crystal	space group	system	method	remark	result
Au3 Cu1 Sn4	P2/m	uniaxially strained by -3% along [001]	GGA-PBEsol	-	N(E) within ~0.2 eV of EF 0.319 states/eV per atom; strain energy per atom 3.891 meV per atom; uniaxial tensile stress (negative in compression) -2.118 GPa
O6 Re1 W1	-	2D sheet	revPBE	doubtful	work function φ 5.78 eV
C3 Ta1 V1 W1	P3m1	-	PET-OMAD-S (machine-learned potential)	without LO-TO splitting	highest-frequency Γ mode without LO–TO splitting 691 cm^-1
Al1 Cu1 Ni1 Ru1	P4mm	uniaxially strained by -1% along [001]	GGA-PBE	-	computed Eg 0.00 eV
Ca1 Cr4 S8	R-3m	ferromagnetic (10-10) planes stacked antiferromagnetically	GGA-PBE	doubtful: it includes the strain energy of another functional's geometry	energy referenced to the state obtained from a ferromagnetic (FM) initial guess -6.51 meV per Cr atom
Pb1 S2 Zn1	P3m1	fixed HgZnS2 cell	GGA-PBE	-	average nearest-neighbor distance ⟨dNN⟩ 2.387 Å; average Pb-site bond length (4 nearest neighbors) 2.700 Å
C4 Sc2 V1	Ibam	-	GGA-PBE	-	magnetization M 0.06 μB per atom
Br1 In2 Ni3 P1	R3m	-	PET-OMat-S (machine-learned potential)	-	bulk modulus K 69 GPa